Task: estimate the MACE-MPA-0 (machine-learned potential) result for NiPt4Co in P4/mmm (uniaxially strained by +2.25% along [100], zero transverse strain).
Answer: lowest optical phonon at the zone centre (negative if imaginary) 60.73 cm⁻¹